Simulation summary

[mBEEF] YCuOSe (#129), (100)-oriented surface, t_film = 9.6 Å: ionization potential = 3.8 eV
[HSE06] YZn2Ga (#194), (10-10)-oriented surface, t_film = 3.7 Å: computed band-gap energy = 0.0 eV